Simulation summary

Ti2Nb3Ni4Ir11 (P4/mmm)
functional: r2SCAN
D_calc: 16.21 g/cc
energy above the convex hull of competing phases: 24 meV per atom
cohesive energy (E_coh): 6.90 eV/atom
DOS at the Fermi level: 0.52 per eV per atom

NbYCa2O6 (R3)
functional: the Bethe-Salpeter equation (on r2SCAN's bands)
BSE binding energy of the lowest singlet exciton: 1.551 eV
energy of the first bright exciton relative to the lowest singlet exciton: 287 meV
E(first non-dark singlet) − E(S1): 96 meV
total oscillator strength f_tot of the first bright exciton: 0.16 per nm³
f_osc (first bright exciton, optimal polarization): 0.5 per nm³
energy of the lowest singlet exciton relative to the lowest triplet: 212.9 meV

NaClF2 (C2/m)
functional: HSE06
calculated minimum direct band gap: 4.54 eV

AlMn2LiO6 (R3)
functional: r2SCAN+U
calculated minimum direct band gap: 2.62 eV

CuAgCs2O2 (C2/m)
functional: r2SCANh
calculated minimum direct band gap: 2.18 eV
D_calc: 4.65 g/cc

FeTeSe (Pmn21)
functional: r2SCAN
calculated band gap Eg: 0.6 eV

Ti2CoSr2O7 (C2/c)
functional: r2SCAN+U
net magnetization: 0.2 μB/atom

PdRbF6 (R-3)
functional: r2SCAN
energy cost of F2 loss: 0.35 eV per molecule
first-step weight loss due to F2 release: 6.2 %